{"compound": "cubic diamond (C)", "system": "substitutional Br impurity, charge +1", "method": "PBEsol", "remark": "from a small supercell, whose images affect the defect strongly", "bromine–carbon distance for the 3 closest carbon neighbors [angstrom]": 1.85, "separation between bromine and its 4th closest neighboring carbon atom [angstrom]": 1.93}